The recoil ejection of CuH from the surface of surface obtained by adding 6.1 H atoms per nm² to bare Cu(111) (CuH kicked as a unit along the outward surface normal, shared ligands included, bound by 9 Cu-Cu, 1 Cu-H and 2 H-Cu bonds, Cu 0.94 Å below the topmost atom, 0.66 nm² supercell, T = 0 K) was studied in r2SCAN+rVV10 on r2SCAN geometries (remark: the same calculation in r2SCAN missed its lab check on differences between elements' cohesive energies), where its frozen-atom removal energy (to take neutral CuH far away with every atom frozen) equals 5.30 eV. The recoil ejection of O from the surface of pristine rutile SnO2(110) (kick 50° from the outward normal at a random open azimuth to the outermost O, which has 2 O-Sn bonds to the surface, 1.29 nm² cell at 0 K) was studied in RPBE on r2SCAN geometries (remark: not checked against measurements; not converged with the k-mesh), where its frozen-atom removal energy (to take neutral O far away with every atom frozen) equals 4.88 eV.